Within r²SCAN+U, CeB4O6(OH)2Cl (Cc) is found to have a number of electrons in occupied 2p states per B atom of 1.1, a VBM-referenced center of mass of the occupied B 2p partial DOS of -7.38 eV, a number of electrons in occupied 2p states per O atom of 4.9, a VBM-referenced center of mass of the occupied O 2p partial DOS of -5.36 eV, a number of electrons in occupied 3p states per Cl atom of 5.5 and a VBM-referenced center of mass of the occupied Cl 3p partial DOS of -2.92 eV.
VCoIrZn (F-43m) was studied in r²SCAN, where its number of electrons in occupied 3d states per Zn atom equals 9.9 and its normalized first moment of the occupied Zn 3d projected density of states about EF equals -7.45 eV.
ZnNiOS (P6₃mc) was studied in r²SCAN, where its number of electrons in occupied 3d states per Zn atom equals 9.9, its VBM-referenced center of mass of the occupied Zn 3d partial DOS equals -6.49 eV, its number of electrons in occupied 3d states per Ni atom equals 8.3, its VBM-referenced center of mass of the occupied Ni 3d partial DOS equals -2.13 eV, its number of electrons in occupied 2p states per O atom equals 5.2 and its VBM-referenced center of mass of the occupied O 2p partial DOS equals -3.29 eV.
Within r²SCAN, V₄ZnC₂As (P6̄m2) is found to have a number of electrons in occupied 4s states per As atom of 1.6, a normalized first moment of the occupied As 4s projected density of states about EF of -12.21 eV, a number of electrons in occupied 4p states per As atom of 3.6 and a normalized first moment of the occupied As 4p projected density of states about EF of -4.55 eV.
Within r²SCAN+rVV10, CaLaY₂Bi₄ (P2/m) is found to have a number of electrons in occupied 5d states per La atom of 2.0, a number of electrons in occupied 4f states per La atom of 0.2, a normalized first moment of the occupied La 4f projected density of states about EF of -0.83 eV, a number of electrons in occupied 4d states per Y atom of 1.9, a number of electrons in occupied 6s states per Bi atom of 1.7 and a normalized first moment of the occupied Bi 6s projected density of states about EF of -10.01 eV.
SrPbSiO4 (P212121) was studied in r²SCAN, where its number of electrons in occupied 6s states per Pb atom equals 1.8, its VBM-referenced center of mass of the occupied Pb 6s partial DOS equals -5.39 eV, its number of electrons in occupied 6p states per Pb atom equals 1.0, its VBM-referenced center of mass of the occupied Pb 6p partial DOS equals -2.66 eV, its number of electrons in occupied 3p states per Si atom equals 0.9 and its VBM-referenced center of mass of the occupied Si 3p partial DOS equals -3.76 eV.
Ca2FeAl2Si4BO16 (P-1) was studied in r²SCAN+U, where its number of electrons in occupied 3d states per Fe atom equals 5.6, its VBM-referenced center of mass of the occupied Fe 3d partial DOS equals -7.11 eV, its number of electrons in occupied 3p states per Al atom equals 0.7, its VBM-referenced center of mass of the occupied Al 3p partial DOS equals -4.74 eV, its number of electrons in occupied 3p states per Si atom equals 0.9 and its VBM-referenced center of mass of the occupied Si 3p partial DOS equals -5.65 eV.
Within r²SCAN, Sc₂NiPtSb₂ (Pm) is found to have a number of electrons in occupied 5s states per Sb atom of 1.6, a VBM-referenced center of mass of the occupied Sb 5s partial DOS of -10.40 eV, a number of electrons in occupied 5p states per Sb atom of 3.8 and a VBM-referenced center of mass of the occupied Sb 5p partial DOS of -3.74 eV.
Within r²SCAN, CoPd₂Al₈ (C2/m) is found to have a number of electrons in occupied 3d states per Co atom of 8.1, a normalized first moment of the occupied Co 3d projected density of states about EF of -2.01 eV, a number of electrons in occupied 4d states per Pd atom of 9.3, a normalized first moment of the occupied Pd 4d projected density of states about EF of -4.60 eV, a number of electrons in occupied 3p states per Al atom of 2.2 and a normalized first moment of the occupied Al 3p projected density of states about EF of -4.28 eV.
PdAuTe4 (P2/m) was studied in r²SCAN+rVV10, where its number of electrons in occupied 5p states per Te atom equals 4.1 and its normalized first moment of the occupied Te 5p projected density of states about EF equals -3.52 eV.
Within r²SCAN+rVV10, Tl₃LaY₂Te₆ (C2/m) is found to have a number of electrons in occupied 4d states per Y atom of 1.8, a number of electrons in occupied 5s states per Te atom of 1.7, a VBM-referenced center of mass of the occupied Te 5s partial DOS of -11.03 eV, a number of electrons in occupied 5p states per Te atom of 4.5 and a VBM-referenced center of mass of the occupied Te 5p partial DOS of -2.52 eV.
C5H6ClN3 (P21/c) was studied in r²SCAN+rVV10, where its number of electrons in occupied 3p states per Cl atom equals 5.1 and its VBM-referenced center of mass of the occupied Cl 3p partial DOS equals -3.42 eV.
Within r²SCAN, SrRh2 (Fd-3m) is found to have a number of electrons in occupied 4d states per Rh atom of 8.5 and a normalized first moment of the occupied Rh 4d projected density of states about EF of -1.99 eV.
Within r²SCAN, La16Co5Ir3 (Cm) is found to have a number of electrons in occupied 5d states per La atom of 2.1, a normalized first moment of the occupied La 5d projected density of states about EF of -1.79 eV, a number of electrons in occupied 4f states per La atom of 0.2, a normalized first moment of the occupied La 4f projected density of states about EF of -1.70 eV, a number of electrons in occupied 3d states per Co atom of 8.0 and a normalized first moment of the occupied Co 3d projected density of states about EF of -1.62 eV.
Within r²SCAN, U₂Ni₃PtSi₄ (P4̄m2) is found to have a number of electrons in occupied 6d states per U atom of 3.0, a normalized first moment of the occupied U 6d projected density of states about EF of -3.45 eV, a number of electrons in occupied 5f states per U atom of 2.9, a normalized first moment of the occupied U 5f projected density of states about EF of -0.77 eV, a number of electrons in occupied 3d states per Ni atom of 8.8 and a normalized first moment of the occupied Ni 3d projected density of states about EF of -2.52 eV.
Fe₂₁Al₂B₆ (Fm3̄m) was studied in r²SCAN, where its number of electrons in occupied 3d states per Fe atom equals 6.7, its normalized first moment of the occupied Fe 3d projected density of states about EF equals -2.78 eV, its number of electrons in occupied 3p states per Al atom equals 2.6, its normalized first moment of the occupied Al 3p projected density of states about EF equals -3.70 eV, its number of electrons in occupied 2p states per B atom equals 2.9 and its normalized first moment of the occupied B 2p projected density of states about EF equals -4.39 eV.